* In3RuY10 [P63/mmc]: DFT-r2SCAN yttrium 4d occupation number per atom 2.0, mean energy of the filled yttrium 4d states measured from the Fermi level -1.33 eV, ruthenium 4d occupation number per atom 7.5, mean energy of the filled ruthenium 4d states measured from the Fermi level -2.22 eV, indium 5s occupation number per atom 1.2, mean energy of the filled indium 5s states measured from the Fermi level -5.79 eV
* La6CoRhIr2 [R3]: DFT-r2SCAN lanthanum 5d occupation number per atom 2.1, mean energy of the filled lanthanum 5d states measured from the Fermi level -2.07 eV, lanthanum 4f occupation number per atom 0.2, mean energy of the filled lanthanum 4f states measured from the Fermi level -1.90 eV, cobalt 3d occupation number per atom 8.0, mean energy of the filled cobalt 3d states measured from the Fermi level -1.27 eV
* RbTl3Cl4 [Cmmm]: r2SCAN+rVV10 m_h* (∥ b) 0.48 m_0, m_h* (∥ c) 0.49 m_0, effective hole mass parallel to a 0.49 m_0
* BFO4Pb3 [Pbcm]: r2SCAN+rVV10 C44 15.5 GPa, C55 12.8 GPa, C66 14.1 GPa
* Sc2Sn5 [Pmmn]: DFT-r2SCAN lightness in the CIE L*a*b* color space 83, CIELAB a* 3, CIELAB b* 2, metric chroma C*_ab 3
* Br3EuIn [Cmcm]: r2SCAN+rVV10 convex hull distance ΔE_hull 42 meV per atom, crystal binding energy relative to isolated atoms 3.56 eV atom⁻¹, ρ 4.98 g/cm^3
* Ba2F2HgTe2 [P-4m2]: r2SCAN+rVV10 distance between the nearest barium and fluorine atoms 2.66 Å, distance between the nearest mercury and tellurium atoms 2.85 Å
* AsLaPdRhSn [P4/nmm]: DFT-r2SCAN electronic density of states at the Fermi level N(E_F) 0.47 per eV per atom
* CuFeSnTi [F-43m]: DFT-r2SCAN density of states at the Fermi level with spin-orbit coupling 0.39 per eV per atom
* TaNbPd [I4mm]: DFT-r2SCAN calculated band gap 0.0 eV
* CsInP2O7 (cesium indium pyrophosphate) [P21/c]: DFT-r2SCAN modulus of the indium nuclear quadrupole coupling e²Qq/h 44.8 MHz, highest NQR transition frequency for In 7.26 MHz
* Fe2NiTa [P4/mmm]: DFT-r2SCAN mean atoms-in-molecules (AIM) charge on Ta 1.09 e, mean atoms-in-molecules (AIM) charge on Fe -0.21 e, mean atoms-in-molecules (AIM) charge on Ni -0.68 e
* AlCaGaZn2 [I-4m2]: DFT-r2SCAN absorptive part of the interband relative permittivity at 0.5 eV 25, absorptive part of the interband relative permittivity at 0.75 eV 24, absorptive part of the interband relative permittivity at 1 eV 13, absorptive part of the interband relative permittivity at 1.25 eV 13, absorptive part of the interband relative permittivity at 1.5 eV 14, absorptive part of the interband relative permittivity at 2 eV 25
* Bi2Li4O5 [P-1]: DFT-r2SCAN E(VB) − E(VB−1) 0.22 eV
* Pb2Pd [I4/mcm]: DFT-r2SCAN orbital-resolved DOS at E_F for Pd 4d (eV⁻¹ per Pd atom) 0.30, orbital-resolved DOS at E_F for Pb 6s (eV⁻¹ per Pb atom) 0.099, orbital-resolved DOS at E_F for Pb 6p (eV⁻¹ per Pb atom) 0.45
* Ca3Ag4Sn4 [Immm]: DFT-r2SCAN electronic density of states at the Fermi level N(E_F) 0.25 per eV per atom